Compound & Space group & Functional & Result \\
\hline
BaSrIrCu & R3m, rhombohedral & r2SCAN+rVV10 & V$_{zz}$(Ba) -6.99 ×10²¹ V/m²; η$_Q$(Ba) 0.00; Ba quadrupolar coupling constant C$_Q$ (absolute value) 39.9 MHz; highest nuclear quadrupole resonance frequency of barium 20.0 MHz; V$_{zz}$(Sr) -1.16 ×10²¹ V/m²; η$_Q$(Sr) 0.00 \\
Cs$_2$TlYBr$_6$ & P2$_1$/c, monoclinic & r2SCAN+rVV10 & V$_{zz}$(Y) 0.89 ×10²¹ V/m²; η$_Q$(Y) 0.71 \\
FeRaAtO6 & No. 149 & r2SCAN+U & V$_{zz}$(O) 13.3 ×10²¹ V/m²; η$_Q$(O) 0.23; O quadrupolar coupling constant C$_Q$ (absolute value) 8.26 MHz; highest nuclear quadrupole resonance frequency of oxygen 2.45 MHz \\
La3Ag2In & P4/mmm & DFT (r2SCAN) & V$_{zz}$(Ag) 0.90 ×10²¹ V/m²; η$_Q$(Ag) 0.00; V$_{zz}$(In) -8.25 ×10²¹ V/m²; η$_Q$(In) 0.00; In quadrupolar coupling constant C$_Q$ (absolute value) 154 MHz; highest nuclear quadrupole resonance frequency of indium 25.7 MHz \\
Mn3(AsO4)(OH)4 & Pnma & r2SCAN+U & V$_{zz}$(As) 0.49 ×10²¹ V/m²; η$_Q$(As) 0.43; As quadrupolar coupling constant C$_Q$ (absolute value) 3.72 MHz; highest nuclear quadrupole resonance frequency of arsenic 1.91 MHz \\
LaAgZnAs$_2$ & P3m1, trigonal & DFT (r2SCAN) & V$_{zz}$(Zn) -1.42 ×10²¹ V/m²; η$_Q$(Zn) 0.00; Zn quadrupolar coupling constant C$_Q$ (absolute value) 4.20 MHz; highest nuclear quadrupole resonance frequency of zinc 1.26 MHz \\
BaLa$_2$MgCo & P4/mmm, tetragonal & DFT (r2SCAN) & V$_{zz}$(Ba) 5.01 ×10²¹ V/m²; η$_Q$(Ba) 0.00; Ba quadrupolar coupling constant C$_Q$ (absolute value) 28.6 MHz; highest nuclear quadrupole resonance frequency of barium 14.3 MHz; V$_{zz}$(La) 5.09 ×10²¹ V/m²; η$_Q$(La) 0.34 \\
Mg$_2$TaN$_3$ & Cmc2$_1$, orthorhombic & DFT (r2SCAN) & V$_{zz}$(Mg) -0.91 ×10²¹ V/m²; η$_Q$(Mg) 0.91; Mg quadrupolar coupling constant C$_Q$ (absolute value) 4.39 MHz; highest nuclear quadrupole resonance frequency of magnesium 1.18 MHz; V$_{zz}$(Ta) 13.6 ×10²¹ V/m²; η$_Q$(Ta) 0.93 \\
Th(SO$_4$)(TeO$_3$) & P2$_1$/c, monoclinic & r2SCAN+rVV10 & V$_{zz}$(Th) 27.7 ×10²¹ V/m²; η$_Q$(Th) 0.83; Th quadrupolar coupling constant C$_Q$ (absolute value) 2080 MHz; highest nuclear quadrupole resonance frequency of thorium 566 MHz; V$_{zz}$(Te) -51.6 ×10²¹ V/m²; η$_Q$(Te) 0.24 \\
Cs$_4$U$_2$V$_2$O$_{13}$ & Pmmn, orthorhombic & DFT (r2SCAN) & V$_{zz}$(U) 60.1 ×10²¹ V/m²; η$_Q$(U) 0.62; V$_{zz}$(V) 2.49 ×10²¹ V/m²; η$_Q$(V) 0.98; V quadrupolar coupling constant C$_Q$ (absolute value) 3.13 MHz; highest nuclear quadrupole resonance frequency of vanadium 0.601 MHz \\
Sc4In5Ga2 & P2/m & DFT (r2SCAN) & V$_{zz}$(Ga) -2.44 ×10²¹ V/m²; η$_Q$(Ga) 0.55; Ga quadrupolar coupling constant C$_Q$ (absolute value) 10.1 MHz; highest nuclear quadrupole resonance frequency of gallium 5.30 MHz \\
hexagonal LiAl$_2$(OH)$_6$Br & - & r2SCAN+rVV10 & V$_{zz}$(H) 4.04 ×10²¹ V/m²; η$_Q$(H) 0.05; H quadrupolar coupling constant C$_Q$ (absolute value) 0.279 MHz; highest nuclear quadrupole resonance frequency of hydrogen 0.213 MHz; V$_{zz}$(Br) -0.29 ×10²¹ V/m²; η$_Q$(Br) 0.00 \\